1. AlCuAg (P3m1), at 6 GPa: r2SCAN atomic volume 14.1 Å^3/atom
2. CoPd3Ge2Si2 (Pm): PBE atomic volume 15.0 Å^3/atom
3. MgLi<sub>6</sub>O<sub>4</sub> (P6<sub>3</sub>mc): rigid-ion Morse (force field) (remark: without LO-TO splitting) highest phonon wavenumber at q = 0 (without LO–TO splitting) 774 cm-1
4. In2GeS (R3m): LDA (remark: without LO-TO splitting) highest phonon wavenumber at q = 0 (without LO–TO splitting) 241 cm-1
5. NbSiC<sub>2</sub> (P6<sub>3</sub>mc): RPBE near-Fermi-level density of states (DOS, window half-width ≈ 0.2 eV) 0.409 states/eV per atom
6. TiNbSr<sub>2</sub>O<sub>6</sub> (P4/mmm), +2% uniaxial strain along [001]: PET-OMAD-S (machine-learned potential) atomic volume 12.6 Å^3/atom
7. marcasite-type iron diselenide (Pnnm): HSE03 theoretical E<sub>g</sub> (direct) 1.896 eV
8. Zr<sub>2</sub>PbCaO<sub>6</sub> (P4mm): PBEsol atomic volume 14.2 Å^3/atom